{"compound": "Hf2ZrC3", "space_group": "P-3m1", "system": "(10-10) surface, 11.3 Å film", "method": "PBEsol", "surface energy [J/m²]": 4.20}
{"compound": "hcp Rh", "space_group": "P63/mmc", "system": "(10-11) facet, slab thickness = 8.3 Å", "method": "optB88-vdW", "remark": "doubtful: it includes the strain energy of another functional's geometry", "surface energy [J/m²]": 2.36}
{"compound": "MoPt2", "space_group": "Immm", "system": "(010) facet, slab thickness = 3.9 Å", "method": "PBEsol", "surface energy [J/m²]": 3.00}
{"compound": "V2CP MAX phase", "space_group": "P63/mmc", "system": "(11-20) surface, 6.1 Å film", "method": "PET-OMat-S (machine-learned potential)", "surface energy [J/m²]": 2.33}
{"compound": "beta-Si3N4", "space_group": "P63/m", "system": "(0001) facet, slab thickness = 7.3 Å", "method": "PET-OMAD-S (machine-learned potential)", "surface energy [J/m²]": 2.83, "lab value": "Si3N4 (phase not stated): mean surface energy = 1.8 J/m² (powder, clean, not oxidised)"}
{"compound": "body-centered cubic Mo", "system": "(111) facet, slab thickness = 7.3 Å", "method": "PBE", "surface energy [J/m²]": 3.10, "lab value": "Mo (bcc, Im-3m): mean surface energy = 2.2 J/m²"}
{"compound": "GaNbO4", "space_group": "C2/m", "system": "(110) facet, slab thickness = 3.6 Å", "method": "PBEsol", "surface energy [J/m²]": 0.71}
{"compound": "Ca2AgSi", "space_group": "Amm2", "system": "(010) facet, slab thickness = 5.9 Å", "method": "PBE", "surface energy [J/m²]": 0.68}
{"compound": "SnGeTe2", "space_group": "Cm", "system": "(010) facet, slab thickness = 6.4 Å", "method": "SevenNet-l3i5 (machine-learned potential)", "surface energy [J/m²]": 0.30}
{"compound": "WMo", "space_group": "Cmmm", "system": "(010) facet, slab thickness = 6.7 Å", "method": "PW91", "remark": "doubtful: it includes the strain energy of another functional's geometry", "surface energy [J/m²]": 3.01}
{"compound": "NiCu2", "space_group": "Fm-3m", "system": "(111) facet, slab thickness = 15.9 Å", "method": "PET-OMat-S (machine-learned potential)", "surface energy [J/m²]": 1.18}
{"compound": "vacancy-ordered double perovskite Cs2SnCl6", "space_group": "Fm-3m", "system": "(111) surface, 17.9 Å film", "method": "PBE+D3", "surface energy [J/m²]": 0.17}
{"compound": "Ga3P2As", "space_group": "P3m1", "system": "(11-20) surface, 5.9 Å film", "method": "PBEsol", "remark": "doubtful: it includes the strain energy of another functional's geometry", "surface energy [J/m²]": 0.84}
{"compound": "VCoB2", "space_group": "I-4m2", "system": "(100) facet, slab thickness = 4.4 Å", "method": "PBEsol", "surface energy [J/m²]": 4.07}
{"compound": "TiMoN", "space_group": "I41md", "system": "(110) facet, slab thickness = 4.4 Å", "method": "PBE", "remark": "doubtful: it includes the strain energy of another functional's geometry", "surface energy [J/m²]": 2.83}
{"compound": "NbMo2", "space_group": "Fmmm", "system": "(100) facet, slab thickness = 7.9 Å", "method": "PBEsol", "surface energy [J/m²]": 3.41}
{"compound": "Pb5Sb", "space_group": "R32", "system": "(10-10) facet, slab thickness = 5.2 Å", "method": "LDA", "remark": "doubtful: it includes the strain energy of another functional's geometry", "surface energy [J/m²]": 0.48}
{"compound": "Ta2AsP", "space_group": "P-6m2", "system": "(11-20) surface, 6.6 Å film", "method": "revPBE", "remark": "doubtful: it includes the strain energy of another functional's geometry", "surface energy [J/m²]": 2.16}
{"compound": "CoCu3", "space_group": "Fm-3m", "system": "(110) facet, slab thickness = 8.1 Å", "method": "PET-OMat-S (machine-learned potential)", "surface energy [J/m²]": 1.60}
{"compound": "Au2Cu", "space_group": "P-3m1", "system": "(0001) facet, slab thickness = 13.4 Å", "method": "r2SCAN", "remark": "doubtful: it includes the strain energy of another functional's geometry", "surface energy [J/m²]": 0.76}
{"compound": "GeSiO4", "space_group": "P21/c", "system": "(010) surface, 6.6 Å film", "method": "PBEsol", "remark": "doubtful: it includes the strain energy of another functional's geometry", "surface energy [J/m²]": 1.21}
{"compound": "PdNiSi2", "space_group": "Pmn21", "system": "(100) facet, slab thickness = 8.5 Å", "method": "MACE-MPA-0 (machine-learned potential)", "surface energy [J/m²]": 1.54}
{"compound": "hcp Cu", "space_group": "P63/mmc", "system": "(0001) surface, 6.4 Å film", "method": "PBE", "surface energy [J/m²]": 1.24, "lab value": "Cu (Fm-3m): mean surface energy = 1.65 J/m² (solid-vapor)"}
{"compound": "beta-TaNO", "space_group": "P21/c", "system": "(001) facet, slab thickness = 10.3 Å", "method": "PBEsol", "remark": "doubtful: it includes the strain energy of another functional's geometry", "surface energy [J/m²]": 1.91}
{"compound": "Co2GeSi", "space_group": "P21", "system": "(100) facet, slab thickness = 13.6 Å", "method": "PET-MAD-S 1.6 (machine-learned potential)", "surface energy [J/m²]": 1.52}
{"compound": "Y2ScAlN4", "space_group": "R-3m", "system": "(11-20) surface, 6.6 Å film", "method": "PBE", "surface energy [J/m²]": 1.68}
{"compound": "ThWB4", "space_group": "Cmmm", "system": "(010) surface, 14.4 Å film", "method": "PBEsol", "surface energy [J/m²]": 2.56}
{"compound": "antifluorite Li2Se", "system": "(111) facet, slab thickness = 6.9 Å", "method": "PBE", "remark": "doubtful: it includes the strain energy of another functional's geometry", "surface energy [J/m²]": 0.28}
{"compound": "LaCoAl4", "space_group": "Pmma", "system": "(001) facet, slab thickness = 13.8 Å", "method": "PBEsol", "surface energy [J/m²]": 1.26}
{"compound": "In3AsSb2", "space_group": "P-3m1", "system": "(11-20) facet, slab thickness = 8.2 Å", "method": "PBEsol+D3(BJ)", "remark": "doubtful: it includes the strain energy of another functional's geometry", "surface energy [J/m²]": 0.93}
{"compound": "PtTe", "space_group": "P63/mmc", "system": "(10-10) surface, 14.6 Å film", "method": "PET-OMat-S (machine-learned potential)", "surface energy [J/m²]": 0.32}
{"compound": "L10 CuNi", "space_group": "P4/mmm", "system": "(110) surface, 15.7 Å film", "method": "PET-OMat-S (machine-learned potential)", "surface energy [J/m²]": 2.04}